First-principles data

compound  symmetry  functional  volume [A^3/atom]
cubic trifluorophosphine  P2_13  optB86b-vdW  18.2
monoclinic NaGaSi7P2  P2_1/m  HSE06  20.3